DFT results

At the DD-RSH-CAM level, a substitutional Ir impurity at the Ga site in GaSb (gallium antimonide) shows an Ir–Sb nearest-neighbour bond length for charge +1 of 2.53 angstrom, an Ir off-site displacement, q = +1 of 0.00 angstrom, an Ir–Sb nearest-neighbour bond length for charge 0 of 2.50 angstrom, an Ir off-site displacement, q = 0 of 0.23 angstrom, an Ir–Sb nearest-neighbour bond length for charge -1 of 2.51 angstrom and an Ir off-site displacement, q = -1 of 0.19 angstrom.